{"formula": "CuAu-I ordered InGaAs₂", "sg": "P4̄m2, #115", "case": "gallium-site tantalum, alternating In and Ga (001) planes (real alloy largely random), charge state +2", "xc": "r2SCAN", "remark": "such values missed their lab check, which had only other elements; one k-point can split like atoms by about 0.3 eV", "initial-state In 3d binding-energy shift from the perfect crystal (mean over 8 atoms 4.2 Å from the defect's centre) [eV]": 0.54, "initial-state Ga 2p binding-energy shift from the perfect crystal (mean over 4 atoms 4.2 Å from the defect's centre) [eV]": 0.51}